Q: What does r2SCAN+rVV10 give for the etch step (*Si)SiHF2 + HCl(g) → *SiH + SiHClF2(g) (HCl breaking the last Si-Si back bond) on Si(111) with a monolayer of H (one on each outermost Si atom) (simulation cell of 1.15 nm²)?
A: The change in outward dipole moment per cell from the initial surface to the transition state is -0.15 e Å, the transition-state Hirshfeld charge of the reacting chlorine atom is -0.14 e, the transition-state Hirshfeld charge of the reacting hydrogen atom is -0.01 e and the change in outward dipole moment per cell after the reaction step and removal of any gaseous product, relative to the surface before the step is 0.16 e Å.

Q: What does r²SCAN give for an In atom (bonded to 6 O; 3.89 Å from the defect) at an O vacancy (charge 0; the missing O was bonded to 2 In and 1 Ga; nearest metals In at 1.7 Å, In at 2.1 Å, Ga at 2.4 Å, Ga at 3.1 Å and Ga at 3.4 Å) in amorphous InGaZnO4 (cooled at 270 K/ps) (remark: not checked against measurements; a learned potential made the glass; the structure isn't a minimum in HSE06; with the core hole its sign may differ)?
A: The initial-state In 1s core-level shift (CLS) from the mean In binding energy in the defect-free film is -0.13 eV and the In 1s BE shift (initial state only, same atom, defective minus pristine) is 0.10 eV.

Task: estimate the optB86b-vdW result for a bilayer van der Waals heterostructure of PtSe2 on ZrS2 in the antiparallel AbC BaC configuration (anion positions in capital letters, lowest plane first, strained to remove the lattice mismatch) (remark: not checked against measurements; sensitive to the choice of valence shells).
Answer: E_tot − E_tot(AbC AcB stacking) 16.02 meV per unit cell and van der Waals gap (distance between facing atomic planes) 3.035 Å

Task: estimate the PBE0-D3(BJ) result for the gas-phase reaction Y(EtCp)3 + HF → Y(EtCp)2F + EtCpH (remark: not checked against measurements; the reactants first form a complex; the barrier from the reactants' complex may be much higher).
Answer: one-step activation enthalpy at 298 K relative to the separated reactants -35.4 kJ mol⁻¹ and activation entropy at 298 K and 1 bar for a single step, relative to separated reactants -149 J/(mol K)

Q: What does r2SCAN+rVV10 give for HfI4 adsorbed on a full inhibitor layer of trimethoxy(propyl)silane (bound by Si(nPr)(OMe)3 + H* → SiC5H13O2* + CH4O; 2.8 per nm²), less one molecule per cell, on a-SiO2 (4.1 OH/nm²) (A = 1.45 nm² per cell) (remark: one patch of a glass that a learned potential made; the slab has a lower form)?
A: The nearest-neighbour distance from the molecule's Hf to inhibitor O is 2.31 Å, the vertical position of the precursor's Hf atom relative to the topmost non-hydrogen atom of the unperturbed layer, positive above is 0.1 Å and the Q_Bader(adsorbate) is -0.01 e.

Task: estimate the r2SCAN+rVV10//rev-vdW-DF2 result for the elementary step CH3C(N)NC(CH2)CH2O* + * → CH3C(N)NC(CH2)CHO* + H* on Cu(111) (remark: the same calculation in rev-vdW-DF2 missed its lab check).
Answer: ETS − EIS, with the adsorbed reactant as initial state 0.93 eV

Q: What does r²SCAN give for germanium-doped wurtzite Al0.75Sc0.25N (6.25% of the cation sites) with 2.08% compensating cation vacancies (cell and ions relaxed to zero stress, one Al32Sc12Ge3N48 SQS cell, single ferroelectric domain) (remark: the same calculation in r2SCAN+rVV10 missed its lab check)?
A: The piezo coefficient d33 is 12.6 pm/V, the piezo coefficient d31 is -4.3 pm/V, the piezo coefficient d15 is -2.8 pm/V and the clamped-film piezoelectric coefficient d33,f along c is 8.50 pm/V.

Q: What does LAK + defect scattering theory give for Ge on Ni's site in NiSi (space group Pnma) (remark: not checked against measurements)?
A: The isotropic average of the dilute-limit defect resistivity per at.% is 20.1 μΩ cm per at.%.